Relaxed structures from a DFT study of these cases:
- an O vacancy with added H near the interface of HfO2/SiO2 on Si(001) (model 2)
- an O vacancy near the interface of HfO2/SiO2 on Si(001) (model 2)

They can include metastable forms and reference structures, such as a clean host or a free molecule. Learned potentials proposed many of the starting structures, and made any amorphous part.

A periodic cell (H4Hf33O129Si122, charge +1, net moment 1 μB), relaxed in r2SCAN:
288
Lattice="10.8885 0 0 0 10.8885 0 -0.2638 -0.329 39.0348" pbc="T T T"
O 7.949 7.961 0.202
O 2.74 8.045 0.261
O 2.667 2.552 0.355
Si 9.018 9.156 0.536
Si 7.354 1.606 0.617
Si 1.649 6.868 0.569
Si 1.572 1.397 0.709
Si 8.974 3.42 0.699
Si 6.831 6.855 0.66
Si 3.847 9.167 0.72
Si 3.745 3.694 0.777
Si 10.774 7.998 1.73
Si 5.463 2.497 1.849
Si 10.767 2.509 1.946
Si 8.025 5.211 1.902
Si 2.67 10.702 2.027
Si 8.089 10.738 2.035
Si 2.613 5.29 2.06
Si 5.364 8.009 2.076
Si 9.459 6.611 3.189
Si 1.218 9.314 3.249
Si 4.089 1.178 3.299
Si 1.206 3.914 3.329
Si 6.693 3.891 3.314
Si 9.516 1.125 3.377
Si 4.017 6.605 3.392
Si 6.7 9.407 3.387
Si 2.66 2.546 4.635
Si 8.111 7.973 4.631
Si 8.094 2.526 4.663
Si 5.361 5.224 4.726
Si 10.758 5.285 4.678
Si 2.599 7.984 4.662
Si 10.839 10.65 4.722
Si 5.347 10.727 4.761
Si 1.321 1.162 6.017
Si 9.426 3.898 6.038
Si 1.261 6.62 6.032
Si 6.742 6.615 6.017
Si 3.96 9.333 6.048
Si 6.74 1.193 6.062
Si 3.985 3.884 6.064
Si 9.447 9.311 6.053
Si 5.377 2.543 7.427
Si 10.825 2.523 7.372
Si 2.622 5.264 7.409
Si 8.075 5.258 7.409
Si 5.349 7.958 7.385
Si 10.807 7.962 7.424
Si 2.632 10.697 7.428
Si 8.084 10.691 7.411
Si 6.718 9.307 8.746
Si 4.018 1.162 8.752
Si 9.456 1.176 8.751
Si 1.271 3.89 8.754
Si 6.729 3.915 8.795
Si 3.989 6.615 8.781
Si 9.441 6.6 8.768
Si 1.269 9.329 8.786
Si 2.664 2.538 10.095
Si 8.14 2.57 10.142
Si 10.782 5.232 10.129
Si 8.074 7.948 10.132
Si 5.369 10.676 10.099
Si 10.76 10.666 10.134
Si 5.349 5.259 10.162
Si 2.631 7.978 10.171
Si 1.266 1.177 11.384
Si 6.761 1.155 11.396
Si 4.008 3.867 11.509
Si 1.22 6.591 11.489
Si 6.737 6.597 11.523
Si 9.399 9.299 11.525
Si 4.027 9.35 11.505
Si 9.473 3.927 11.586
Si 0.031 2.517 12.847
Si 5.446 2.467 12.796
Si 2.591 5.234 12.83
Si 8.041 10.722 12.843
Si 2.597 10.751 12.765
Si 10.72 7.897 12.908
Si 5.424 8.007 12.877
Si 8.048 5.258 12.987
Si 3.966 1.219 14.113
Si 9.506 1.154 14.117
Si 4.018 6.588 14.099
Si 1.274 9.331 14.075
Si 1.364 3.833 14.311
Si 6.739 3.751 14.3
Si 6.666 9.464 14.307
Si 9.32 6.657 14.447
Si 4.976 4.88 15.35
Si 2.799 8.126 15.356
Si 10.702 10.532 15.432
Si 3.425 3.088 15.469
Si 10.498 4.872 15.498
Si 8.378 2.54 15.622
Si 4.873 10.488 15.555
Si 8.27 8.527 15.755
O 3.866 9.244 15.895
O 9.409 3.756 15.997
O 9.578 9.473 15.999
H 0.472 0.293 16.598
O 2.028 7.423 16.591
H 5.264 5.249 16.764
O 0.361 5.321 16.845
O 5.073 0.306 17.014
O 8.058 1.655 16.964
O 3.921 2.665 16.998
O 7.513 8.607 17.215
Si 1.146 6.502 17.571
Si 4.689 1.596 17.947
O 0.013 7.445 18.217
Si 7.643 1.187 18.499
O 2.155 5.706 18.554
Si 7.602 9.446 18.645
O 6.132 1.858 18.671
O 3.578 1.486 19.147
O 4.038 7.423 19.104
O 8.965 8.892 19.363
O 4.071 9.956 19.419
O 6.376 8.781 19.548
O 8.681 1.861 19.563
Si 10.325 8.032 19.608
Si 3.112 6.239 19.733
Si 4.801 8.603 19.911
Si 3.615 0.345 20.27
O 4.15 5.154 20.29
O 0.592 8.851 20.314
O 9.895 6.706 20.524
O 10.394 3.828 20.552
Si 9.635 2.387 20.82
O 6.747 5.891 20.752
O 2.049 6.655 20.91
O 2.227 -0.077 21.02
O -0.13 1.191 21.04
Si 5.418 5.153 21.297
O 4.607 0.716 21.471
O 4.297 8.419 21.462
O 5.624 3.61 21.686
Hf 8.24 6.754 21.715
O 7.013 10.542 21.737
Hf 0.211 5.271 21.812
Hf 1.952 8.563 21.753
Si 1.017 0.586 21.988
O 8.752 2.455 22.187
O 9.111 8.686 22.218
Si 5.709 0.279 22.528
O 6.832 8.018 22.662
Si 7.724 9.414 22.676
O 0.663 10.057 22.739
O 9.199 5.478 22.795
O 5.085 5.797 22.811
O 1.671 1.62 22.991
O -0.009 3.737 23.042
O 0.563 7.406 22.973
O 2.011 5.078 23.097
O 6.083 1.547 23.473
Hf 5.416 3.577 23.627
Hf 4.925 7.758 23.635
O 2.926 8.246 23.553
O 5.418 10.041 23.694
Hf 9.118 3.343 23.928
Hf 1.62 3.262 24.138
Hf 10.359 8.902 24.061
O 8.18 10.104 24.068
O 3.681 2.858 24.309
O 7.213 4.026 24.285
Hf 1.951 6.603 24.466
O 8.94 7.749 24.99
Hf 6.693 0.398 25.233
O -0.13 2.448 25.208
O 3.813 6.551 25.17
O 8.269 1.881 25.268
O 0.65 5.242 25.334
O 6.145 7.527 25.293
O 0.086 10.282 25.445
O 0.653 7.852 25.626
O 5.223 4.363 25.865
O 9.104 4.505 25.926
Hf 9.972 6.363 26.126
O 5.837 1.945 26.164
O 2.05 3.366 26.157
Hf 9.809 0.855 26.288
Hf 3.915 2.705 26.419
Hf 7.178 3.607 26.405
O 5.722 10.027 26.446
Hf 7.485 8.563 26.477
O 8.219 10.492 26.548
Hf 5.161 6.276 26.75
Hf 0.225 3.731 27.031
O 3.308 0.908 27.189
Hf 1.226 9.475 27.175
O 3.101 8.732 27.277
O 6.848 5.241 27.534
O 8.951 7.549 27.496
O 9.723 2.348 27.682
O 0.053 0.077 27.896
O -0.147 5.582 27.866
O 6.233 7.765 27.858
Hf 4.512 10.082 28.136
O 3.817 6.122 28.237
O 7.246 2.802 28.308
O 3.854 3.4 28.327
O 1.107 2.716 28.527
O 0.749 8.07 28.502
Hf 2.83 1.744 29.139
O 6.459 10.081 29.095
Hf 2.727 7.629 29.238
O 2.351 10.216 29.169
Hf 9.925 7.131 29.3
O 4.63 0.839 29.372
Hf 10.476 1.391 29.445
Hf 7.165 4.495 29.525
O 8.601 0.731 29.618
Hf 6.604 1.268 29.557
O 8.884 5.432 29.736
O 4.417 8.581 29.662
Hf 6.369 8.089 29.909
Hf 4.103 4.679 29.994
O 5.9 6.001 29.997
O 8.513 8.39 30.091
O 5.66 3.172 30.262
O 1.428 1.247 30.506
O 2.69 5.97 30.503
O 2.897 3.186 30.809
O 10.484 10.426 30.788
O 10.46 2.852 31.039
O -0.174 6.452 31.014
O 1.853 8.214 31.048
Hf 1.619 10.184 31.166
Hf 8.507 10.283 31.223
O 7.84 3.816 31.378
O 7.012 1.098 31.497
Hf 9.69 4.721 31.571
O 6.747 9.192 31.677
Hf 1.36 2.711 32.015
O 3.368 10.412 32.04
O 4.926 4.701 32.143
Hf 1.553 6.526 32.234
Hf 6.145 2.852 32.314
O 0.8 4.581 32.481
O 5.386 7.39 32.575
O 1.103 0.717 32.903
O 4.71 1.598 32.92
Si 4.736 5.984 33.146
Si 6.166 8.714 33.122
O 8.85 10.322 33.204
Si 4.182 0.127 33.285
O 9.006 5.39 33.288
O 3.175 6.242 33.36
O 0.586 7.608 33.584
O 5.271 9.899 33.76
O 6.602 3.325 34.173
O 7.391 8.41 34.153
Si 1.65 0.9 34.412
O 1.576 2.599 34.378
O 5.601 5.755 34.486
O 3.134 0.323 34.555
Si 8.543 9.515 34.569
Si 9.244 5.15 34.852
O 10.181 3.808 35.013
Si 0.04 7.643 35.084
Si 6.411 4.543 35.187
O 9.903 8.895 35.222
Si 0.796 3.554 35.517
O 10.056 6.356 35.531
O 0.73 0.383 35.629
O 1.64 4.886 35.749
O 7.878 5 35.697
O 7.898 10.384 35.804
O 1.337 7.543 36.103
O 5.501 4.239 36.496
Si 1.932 6.16 36.718
O 0.732 2.654 36.865
O 3.549 6.171 36.928
Si 0.224 1.116 36.986
O 9.513 1.071 37.118
Si 8.344 -0.041 37.275
Si 4.685 5.168 37.522
O 7.111 0.645 38.112
O 1.154 5.864 38.138
O 8.979 9.623 38.164
O 0.855 0.432 38.31
H 9.089 3.491 38.355
O 5.75 6.042 38.382
O 3.936 4.1 38.462
H 4.216 9.427 38.548

A periodic cell (H4Hf33O129Si122), relaxed in r2SCAN:
288
Lattice="10.8885 0 0 0 10.8885 0 -0.2638 -0.329 39.0348" pbc="T T T"
O 7.952 7.965 0.19
O 2.667 2.556 0.346
O 2.743 8.046 0.254
Si 7.353 1.609 0.636
Si 1.649 6.873 0.589
Si 9.022 9.157 0.55
Si 1.575 1.403 0.724
Si 8.972 3.419 0.719
Si 6.839 6.861 0.674
Si 3.847 9.166 0.736
Si 3.747 3.695 0.789
Si 10.775 8.002 1.73
Si 5.462 2.503 1.851
Si 8.026 5.217 1.907
Si 10.771 2.508 1.952
Si 2.67 10.706 2.031
Si 8.091 10.737 2.037
Si 2.616 5.29 2.062
Si 5.369 8.01 2.079
Si 9.462 6.615 3.199
Si 4.091 1.181 3.308
Si 1.207 3.917 3.34
Si 6.695 3.893 3.322
Si 1.22 9.315 3.258
Si 9.52 1.124 3.386
Si 4.022 6.604 3.399
Si 6.7 9.41 3.398
Si 2.662 2.549 4.634
Si 8.113 7.978 4.63
Si 8.097 2.526 4.661
Si 5.363 5.226 4.728
Si 10.761 5.287 4.68
Si 2.603 7.983 4.66
Si 10.842 10.651 4.724
Si 5.346 10.729 4.762
Si 1.326 1.164 6.021
Si 9.427 3.898 6.042
Si 1.266 6.622 6.037
Si 6.747 6.617 6.021
Si 6.743 1.194 6.066
Si 3.988 3.885 6.07
Si 3.961 9.332 6.053
Si 9.45 9.312 6.059
Si 5.381 2.543 7.424
Si 10.828 2.524 7.368
Si 2.625 5.265 7.406
Si 8.077 5.259 7.406
Si 5.352 7.959 7.381
Si 10.811 7.962 7.42
Si 2.635 10.698 7.426
Si 8.086 10.693 7.407
Si 6.72 9.308 8.747
Si 4.021 1.163 8.754
Si 9.46 1.176 8.752
Si 1.275 3.89 8.755
Si 6.731 3.916 8.797
Si 3.992 6.616 8.783
Si 9.445 6.601 8.767
Si 1.27 9.331 8.788
Si 2.667 2.538 10.088
Si 8.144 2.572 10.134
Si 10.785 5.232 10.122
Si 8.079 7.949 10.123
Si 5.371 10.676 10.094
Si 10.761 10.666 10.128
Si 5.35 5.259 10.157
Si 2.635 7.981 10.165
Si 1.269 1.175 11.381
Si 6.768 1.155 11.393
Si 4.011 3.866 11.508
Si 1.224 6.591 11.485
Si 6.741 6.598 11.518
Si 9.402 9.297 11.524
Si 4.031 9.352 11.506
Si 9.479 3.928 11.584
Si 0.035 2.518 12.836
Si 5.45 2.465 12.785
Si 2.594 5.234 12.822
Si 8.046 10.722 12.834
Si 2.599 10.751 12.758
Si 10.724 7.897 12.899
Si 5.431 8.007 12.867
Si 8.051 5.259 12.976
Si 3.969 1.221 14.11
Si 9.51 1.157 14.111
Si 4.022 6.591 14.092
Si 1.277 9.33 14.075
Si 1.36 3.839 14.308
Si 6.739 3.752 14.291
Si 6.671 9.466 14.305
Si 9.322 6.657 14.442
Si 4.973 4.876 15.337
Si 2.81 8.131 15.343
Si 10.7 10.531 15.422
Si 3.418 3.089 15.452
Si 10.498 4.877 15.487
Si 4.88 10.491 15.54
Si 8.382 2.549 15.604
Si 8.275 8.524 15.739
O 3.871 9.249 15.9
O 9.411 3.761 16.003
O 9.576 9.477 16.009
H 0.47 0.291 16.591
O 2.053 7.422 16.594
H 5.259 5.24 16.755
O 0.353 5.332 16.846
O 5.083 0.301 17.013
O 8.062 1.667 16.959
O 3.916 2.665 16.992
O 7.522 8.594 17.214
Si 1.153 6.508 17.553
Si 4.692 1.598 17.927
O 0.033 7.465 18.212
Si 7.642 1.194 18.479
O 2.145 5.709 18.561
Si 7.607 9.446 18.625
O 6.132 1.861 18.668
O 3.586 1.484 19.14
O 4.049 7.415 19.112
O 8.963 8.891 19.371
O 4.063 9.946 19.427
O 8.676 1.862 19.562
Si 10.333 8.044 19.594
O 6.383 8.788 19.552
Si 3.109 6.239 19.728
Si 4.811 8.601 19.911
Si 3.62 0.349 20.261
O 4.137 5.15 20.3
O 0.589 8.864 20.322
O 9.909 6.713 20.514
O 10.396 3.827 20.556
O 6.738 5.901 20.743
Si 9.632 2.384 20.811
O 2.051 6.666 20.912
O 2.233 -0.068 21.023
O -0.13 1.192 21.036
Si 5.414 5.157 21.291
O 4.609 0.719 21.469
O 4.309 8.417 21.466
O 5.632 3.616 21.685
Hf 8.24 6.772 21.684
Hf 1.958 8.573 21.743
O 7.02 10.553 21.746
Hf 0.206 5.282 21.797
Si 1.021 0.594 21.984
O 8.759 2.454 22.188
O 9.114 8.698 22.227
Si 5.71 0.287 22.526
O 6.834 8.024 22.656
Si 7.723 9.42 22.682
O 0.67 10.069 22.744
O 9.186 5.494 22.77
O 5.086 5.797 22.811
O 1.665 1.638 22.984
O 0.566 7.415 22.973
O -0.016 3.765 23.053
O 2.014 5.085 23.094
O 6.078 1.556 23.475
Hf 5.415 3.592 23.623
Hf 4.926 7.766 23.625
O 2.928 8.254 23.55
O 5.415 10.049 23.694
Hf 9.113 3.347 23.922
Hf 1.616 3.275 24.136
Hf 10.368 8.905 24.054
O 8.165 10.101 24.084
O 3.681 2.874 24.31
O 7.212 4.035 24.285
Hf 1.955 6.61 24.459
O 8.947 7.754 24.989
Hf 6.688 0.409 25.234
O -0.133 2.453 25.205
O 3.815 6.56 25.168
O 8.268 1.888 25.268
O 0.659 5.249 25.339
O 6.146 7.541 25.288
O 0.083 10.286 25.448
O 0.659 7.858 25.624
O 5.225 4.378 25.867
O 9.107 4.514 25.923
Hf 9.979 6.371 26.127
O 5.836 1.96 26.165
O 2.046 3.365 26.157
Hf 9.809 0.862 26.289
Hf 3.918 2.726 26.416
Hf 7.18 3.618 26.404
O 5.718 10.041 26.446
Hf 7.495 8.574 26.465
O 8.217 10.505 26.556
Hf 5.165 6.295 26.748
Hf 0.224 3.737 27.03
O 3.316 0.931 27.202
Hf 1.226 9.479 27.176
O 3.106 8.752 27.267
O 6.851 5.253 27.532
O 8.957 7.561 27.492
O 9.725 2.355 27.683
O 0.06 0.088 27.896
O -0.15 5.585 27.866
O 6.247 7.78 27.852
Hf 4.511 10.103 28.137
O 3.824 6.151 28.238
O 7.248 2.813 28.306
O 3.857 3.43 28.326
O 1.107 2.733 28.532
O 0.749 8.07 28.497
Hf 2.843 1.783 29.144
O 6.461 10.102 29.09
Hf 2.729 7.659 29.245
O 2.348 10.192 29.173
Hf 9.926 7.141 29.301
O 4.627 0.851 29.386
Hf 10.485 1.4 29.45
Hf 7.168 4.507 29.523
O 8.606 0.751 29.625
Hf 6.607 1.282 29.561
O 8.886 5.445 29.738
O 4.429 8.598 29.659
Hf 6.382 8.109 29.902
Hf 4.111 4.71 29.996
O 5.91 6.02 29.994
O 8.524 8.409 30.088
O 5.661 3.189 30.258
O 1.447 1.258 30.505
O 2.696 5.995 30.504
O 2.901 3.213 30.809
O 10.49 10.45 30.791
O 10.469 2.856 31.047
O -0.169 6.46 31.011
O 1.848 8.227 31.056
Hf 1.625 10.197 31.174
Hf 8.513 10.305 31.237
O 7.846 3.821 31.371
O 7.014 1.111 31.501
Hf 9.696 4.729 31.573
O 6.758 9.206 31.673
Hf 1.37 2.723 32.023
O 3.378 10.414 32.04
O 4.934 4.724 32.137
Hf 1.555 6.539 32.242
Hf 6.145 2.871 32.315
O 0.806 4.593 32.477
O 5.389 7.413 32.573
O 1.116 0.728 32.904
O 4.704 1.616 32.901
Si 4.745 6.004 33.147
Si 6.177 8.732 33.122
O 8.852 10.34 33.212
Si 4.189 0.144 33.281
O 9.008 5.397 33.282
O 3.183 6.257 33.356
O 0.59 7.617 33.588
O 5.287 9.924 33.753
O 7.401 8.424 34.148
O 6.592 3.341 34.17
Si 1.658 0.916 34.419
O 1.58 2.614 34.374
O 5.616 5.774 34.479
O 3.146 0.342 34.551
Si 8.548 9.53 34.583
Si 9.247 5.158 34.85
O 10.188 3.82 34.999
Si 0.046 7.653 35.092
Si 6.408 4.556 35.194
O 9.914 8.909 35.218
Si 0.799 3.567 35.522
O 10.05 6.369 35.523
O 0.744 0.395 35.631
O 1.636 4.903 35.749
O 7.881 5.003 35.69
O 7.897 10.387 35.815
O 1.341 7.549 36.105
O 5.493 4.255 36.491
Si 1.935 6.167 36.739
O 0.732 2.661 36.86
O 3.553 6.175 36.929
Si 0.228 1.121 36.997
O 9.517 1.072 37.101
Si 8.346 -0.037 37.293
Si 4.686 5.174 37.542
O 7.116 0.657 38.117
O 1.151 5.87 38.145
O 8.987 9.626 38.169
O 0.859 0.44 38.313
H 9.083 3.48 38.369
O 5.758 6.043 38.386
O 3.934 4.097 38.461
H 4.216 9.429 38.563

A periodic cell (H4Hf33O129Si122, charge +2), relaxed in r2SCAN:
288
Lattice="10.8885 0 0 0 10.8885 0 -0.2638 -0.329 39.0348" pbc="T T T"
O 7.951 7.922 0.19
O 2.667 2.52 0.341
O 2.737 8.001 0.261
Si 9.015 9.12 0.541
Si 7.348 1.569 0.643
Si 1.638 6.834 0.591
Si 1.575 1.367 0.712
Si 8.972 3.372 0.72
Si 6.837 6.818 0.668
Si 3.848 9.12 0.728
Si 3.749 3.659 0.772
Si 10.768 7.962 1.727
Si 5.458 2.464 1.846
Si 8.024 5.17 1.901
Si 10.771 2.459 1.952
Si 2.669 10.662 2.016
Si 8.088 10.691 2.039
Si 2.615 5.246 2.055
Si 5.366 7.963 2.077
Si 9.464 6.563 3.189
Si 1.223 9.268 3.249
Si 4.091 1.131 3.297
Si 6.698 3.844 3.318
Si 1.211 3.866 3.334
Si 9.522 1.071 3.386
Si 4.022 6.554 3.397
Si 6.7 9.357 3.396
Si 2.665 2.493 4.625
Si 8.114 7.916 4.618
Si 8.098 2.473 4.659
Si 5.365 5.171 4.723
Si 10.761 5.233 4.673
Si 2.602 7.933 4.655
Si 10.847 10.594 4.721
Si 5.344 10.677 4.756
Si 1.336 1.105 6.015
Si 9.434 3.839 6.04
Si 1.264 6.567 6.029
Si 6.76 6.551 6.015
Si 9.449 9.246 6.043
Si 6.742 1.137 6.064
Si 3.992 3.824 6.06
Si 3.963 9.278 6.052
Si 5.377 2.483 7.425
Si 10.837 2.459 7.359
Si 2.627 5.204 7.388
Si 8.078 5.185 7.415
Si 5.37 7.9 7.362
Si 10.8 7.898 7.415
Si 2.639 10.643 7.432
Si 8.089 10.624 7.389
Si 9.469 1.096 8.729
Si 1.29 3.822 8.742
Si 4.017 6.545 8.745
Si 6.728 9.246 8.739
Si 4.026 1.108 8.771
Si 6.734 3.834 8.812
Si 9.444 6.53 8.774
Si 1.257 9.27 8.776
Si 8.144 2.447 10.129
Si 2.671 2.49 10.11
Si 10.792 5.143 10.11
Si 2.66 7.917 10.098
Si 8.072 7.882 10.128
Si 5.39 10.612 10.096
Si 10.76 10.61 10.133
Si 5.346 5.191 10.154
Si 6.791 1.039 11.448
Si 1.255 1.131 11.396
Si 1.309 6.49 11.405
Si 4.032 3.805 11.539
Si 6.703 6.556 11.52
Si 9.394 9.233 11.527
Si 4.004 9.299 11.46
Si 9.485 3.801 11.551
Si 2.626 10.72 12.733
Si 5.489 2.395 12.809
Si -0.017 7.869 12.757
Si 0.007 2.42 12.894
Si 8.014 5.119 12.877
Si 2.608 5.179 12.857
Si 5.332 7.95 12.855
Si 8.032 10.581 12.954
Si 1.339 9.286 14.045
Si 3.986 1.167 14.123
Si 9.627 6.322 14.083
Si 9.501 1.041 14.218
Si 3.986 6.552 14.174
Si 1.415 3.724 14.334
Si 6.773 3.684 14.325
Si 6.485 9.377 14.361
Si 3.443 3.047 15.431
Si 5.006 4.829 15.351
Si 8.819 8.004 15.409
Si 2.79 8.129 15.429
Si 10.603 4.74 15.529
O 7.26 8.316 15.453
Si 10.762 10.403 15.456
Si 4.824 10.493 15.643
Si 8.402 2.489 15.682
O 9.683 9.206 15.981
O 3.808 9.267 16.037
O 9.463 3.69 16.051
H 0.489 0.069 16.69
O 1.907 7.545 16.663
H 5.285 5.156 16.78
O 0.197 5.489 16.864
O 3.824 2.675 17.009
O 5.096 0.353 17.091
O 8.058 1.666 17.085
Si 0.999 6.639 17.623
Si 4.652 1.671 17.951
O 10.745 7.596 18.275
Si 7.594 1.47 18.64
O 2.003 5.819 18.605
O 6.066 2.083 18.687
O 4.077 7.354 19.133
O 3.557 1.491 19.157
O 3.774 9.859 19.401
O 8.836 9.102 19.531
O 8.663 2.16 19.636
O 6.236 8.992 19.609
Si 10.22 8.178 19.697
Si 7.507 10.039 19.685
Si 3.035 6.261 19.756
Si 4.672 8.62 19.931
Si 3.551 0.323 20.232
O 4.009 5.119 20.331
O 0.527 8.962 20.374
O 10.43 4.009 20.58
O 9.817 6.811 20.551
O 6.657 5.837 20.771
Si 9.679 2.584 20.885
O 2.008 6.75 20.945
O 2.242 0.037 21.144
O -0.116 1.346 21.06
O 4.785 0.561 21.258
Si 5.321 5.091 21.29
O 7.27 10.472 21.443
O 4.227 8.439 21.493
O 5.526 3.554 21.688
Hf 8.183 6.691 21.742
Hf 1.906 8.651 21.812
Hf 0.247 5.417 21.874
Si 0.981 0.697 22.054
O 8.772 2.601 22.23
Si 5.951 0.361 22.286
O 8.992 8.593 22.31
O 6.761 7.904 22.666
O 5.01 5.717 22.829
Si 7.6 9.337 22.812
O 0.583 10.153 22.75
O 9.233 5.542 22.878
O 0.038 3.813 23.028
O 0.541 7.511 23.011
O 1.629 1.686 23.095
O 2 5.22 23.151
O 6.24 1.581 23.268
O 5.936 10.038 23.411
Hf 4.863 7.61 23.644
O 2.929 8.331 23.604
Hf 5.439 3.545 23.658
Hf 9.173 3.505 23.969
O 8.337 10.249 23.955
Hf 10.285 9.027 24.098
Hf 1.637 3.377 24.173
O 7.226 4.133 24.246
O 3.664 2.909 24.29
Hf 1.888 6.719 24.542
O 8.854 7.891 25.069
Hf 6.815 0.501 25.151
O 3.775 6.559 25.17
O 8.312 1.994 25.265
O -0.099 2.586 25.261
O 6.079 7.621 25.306
O 0.588 5.349 25.358
O 0.097 10.398 25.461
O 0.575 7.955 25.66
O 5.814 2.097 25.82
O 5.213 4.453 25.869
O 9.069 4.621 25.938
O 2.094 3.54 26.174
Hf 9.911 6.484 26.183
Hf 9.842 0.974 26.315
O 5.734 10.176 26.335
Hf 3.916 2.776 26.422
Hf 7.166 3.724 26.37
O 8.241 10.582 26.489
Hf 7.415 8.667 26.554
Hf 5.122 6.341 26.781
Hf 0.245 3.845 27.072
O 3.342 0.974 27.16
Hf 1.224 9.573 27.216
O 3.093 8.778 27.258
O 6.844 5.342 27.523
O 8.879 7.637 27.563
O 9.724 2.474 27.715
O 0.045 0.179 27.91
O -0.17 5.686 27.891
O 6.116 7.866 27.871
Hf 4.523 10.117 28.095
O 7.151 2.834 28.215
O 3.772 6.166 28.237
O 3.88 3.436 28.334
O 1.138 2.777 28.515
O 0.723 8.157 28.517
O 6.472 10.116 29.01
Hf 2.841 1.781 29.148
O 2.338 10.301 29.127
Hf 2.703 7.681 29.249
O 4.638 0.853 29.352
Hf 9.896 7.223 29.355
Hf 6.605 1.311 29.537
Hf 10.468 1.476 29.471
Hf 7.156 4.54 29.505
O 8.596 0.795 29.588
O 8.859 5.512 29.745
O 4.386 8.653 29.673
Hf 4.091 4.717 30.009
O 5.894 6.039 29.97
Hf 6.322 8.138 29.97
O 5.669 3.208 30.244
O 8.471 8.449 30.153
O 1.426 1.306 30.507
O 2.681 6.024 30.5
O 2.906 3.22 30.816
O 10.471 10.502 30.776
O -0.184 6.516 31.033
O 1.834 8.278 31.044
O 10.46 2.908 31.056
Hf 1.602 10.25 31.179
O 7.845 3.852 31.337
Hf 8.496 10.365 31.25
O 7.032 1.151 31.476
Hf 9.682 4.781 31.58
O 6.689 9.335 31.656
Hf 1.361 2.762 32.038
O 3.364 10.477 32.015
O 4.926 4.745 32.113
Hf 6.151 2.893 32.307
Hf 1.557 6.586 32.253
O 0.813 4.639 32.473
O 5.458 7.427 32.456
O 1.091 0.746 32.892
O 4.746 1.615 32.915
Si 4.774 6.048 33.098
Si 6.164 8.771 33.097
O 8.846 10.378 33.213
Si 4.175 0.161 33.282
O 8.989 5.421 33.287
O 3.223 6.351 33.314
O 0.602 7.649 33.604
O 5.22 9.893 33.764
O 6.604 3.4 34.139
O 7.399 8.451 34.098
Si 1.631 0.931 34.412
O 1.548 2.63 34.361
O 5.643 5.84 34.431
O 3.123 0.373 34.536
Si 8.541 9.548 34.577
Si 9.232 5.182 34.858
O 10.165 3.838 34.998
Si 0.043 7.674 35.106
Si 6.401 4.609 35.17
O 9.904 8.926 35.209
Si 0.774 3.579 35.526
O 10.045 6.389 35.52
O 0.718 0.4 35.616
O 1.62 4.911 35.741
O 7.866 5.042 35.698
O 7.874 10.379 35.813
O 1.329 7.557 36.126
O 5.453 4.284 36.432
Si 1.915 6.166 36.748
O 0.707 2.658 36.853
O 3.53 6.171 36.948
Si 0.209 1.115 36.992
O 9.5 1.051 37.105
Si 8.332 -0.062 37.296
Si 4.667 5.16 37.533
O 7.101 0.621 38.125
O 1.125 5.845 38.145
O 8.974 9.594 38.162
O 0.851 0.424 38.296
H 9.085 3.433 38.371
O 3.941 4.055 38.441
O 5.753 6.006 38.383
H 4.22 9.375 38.554
